First-principles data

| formula | space group | case | functional | density of states within about 0.2 eV of the Fermi energy [states/eV per atom] |
|---|---|---|---|---|
| ReSSe | P-3m1 | lattice fixed to that of WSSe | DFT-LDA | 0.671 |